RuOF4* → RuOF3* + F* on Ru(0001) precovered with 5.9 CH3/nm², 1.02 nm² cell | r2SCAN+rVV10//rev-vdW-DF2 (remark: the same calculation in rev-vdW-DF2 missed its lab check on clean surfaces' barriers; the saddle has no imaginary mode on a rigid slab; any barrier to entering the layer is left out) | energy of the transition state relative to the gas-phase reactant: -4.57 eV